Calculated properties

TiNbCN in P4mm | HSE06 hybrid DFT | density of states within about 0.2 eV of the Fermi energy: 0.347 states/eV per atom
cubic Cu1 La1 Zn2 in F-43m | DFT-LDA | density of states within about 0.2 eV of the Fermi energy: 0.382 states/eV per atom | ⟨vF⟩: 4.955 10⁵ m/s
MgRuIrSn in F-43m | DFT-LDA | density of states within about 0.2 eV of the Fermi energy: 0.368 states/eV per atom | ⟨vF⟩: 6.927 10⁵ m/s
rhombohedral Ag1 O2 Sc1 in R-3m | HSE06 hybrid DFT | density of states within about 0.2 eV of the Fermi energy: 0.408 states/eV per atom | ⟨vF⟩: 2.824 10⁵ m/s
cubic Ag1 Cu1 Sb1 in F-43m, ε_biax = -1.5% in the (001) plane | DFT (PBEsol) | density of states within about 0.2 eV of the Fermi energy: 0.327 states/eV per atom | ⟨vF⟩: 10.09 10⁵ m/s | E_strain: 1.925 meV atom⁻¹ | mean in-plane stress σ∥ (positive = tensile): -1.358 GPa
cubic Cu4 Mg1 Sc1 in F-43m, +2% strain applied along the [111] axis | DFT-LDA | density of states within about 0.2 eV of the Fermi energy: 0.526 states/eV per atom | E_strain: 3.300 meV atom⁻¹ | uniaxial stress (+ tensile, − compressive): 3.515 GPa
orthorhombic Ca2 In1 Pd2 in Immm | r2SCAN+rVV10 | density of states within about 0.2 eV of the Fermi energy: 0.544 states/eV per atom
LaZnSi in I-4m2 | DFT (PBEsol) | density of states within about 0.2 eV of the Fermi energy: 0.584 states/eV per atom | GH: 59.03 GPa | Hill Young's modulus EH: 143.1 GPa | elastic stiffness coefficient c11: 144.1 GPa | elastic stiffness coefficient c12: 53.29 GPa | elastic stiffness coefficient c13: 42.50 GPa
cubic K2 O6 Ru1 Ti1 in Fm-3m | WC | density of states within about 0.2 eV of the Fermi energy: 0.443 states/eV per atom
trigonal Fe2 Si1 in P-3m1, +1.5% shear deformation between [0001] and [11-20] | DFT (PBEsol) | density of states within about 0.2 eV of the Fermi energy: 0.575 states/eV per atom | spin polarization near the Fermi level: 53.87 % | maximum local spin moment: 2.551 μB | E_strain: 0.912 meV atom⁻¹ | σ_shear: 1.853 GPa
CoPdSi in F-43m | DFT (PBEsol) | density of states within about 0.2 eV of the Fermi energy: 0.617 states/eV per atom | ⟨vF⟩: 4.453 10⁵ m/s | GH: 64.02 GPa | Hill Young's modulus EH: 173.0 GPa | elastic stiffness coefficient c11: 327.0 GPa | elastic stiffness coefficient c12: 127.6 GPa
V2Ru in P-3m1 | r2SCAN meta-GGA | density of states within about 0.2 eV of the Fermi energy: 0.521 states/eV per atom | directionally averaged bare plasma frequency: 4.664 eV | ħω_p,ab: 4.519 eV | c-axis Drude plasma frequency: 4.940 eV | mean ρ0 × λ over crystal directions: 12.15 10⁻¹⁶ Ω m² | ρ0λ within the basal plane: 12.95 10⁻¹⁶ Ω m²
tetragonal As1 Ga1 In1 Sb1 in P4mm, ε_biax = +1.5% in the (001) plane | LDA (VWN) | density of states within about 0.2 eV of the Fermi energy: 0.382 states/eV per atom | ⟨vF⟩: 7.864 10⁵ m/s
orthorhombic Pd1 Y1 in Cmcm, -2.4% strain applied along the [010] axis | TPSS | density of states within about 0.2 eV of the Fermi energy: 0.664 states/eV per atom | ⟨vF⟩: 4.773 10⁵ m/s
BaPdAs2 in Cmcm | DFT (PBEsol) | density of states within about 0.2 eV of the Fermi energy: 0.351 states/eV per atom
Al3GaN2As2 in Cmm2 | HSE06 hybrid DFT | density of states within about 0.2 eV of the Fermi energy: 0.092 states/eV per atom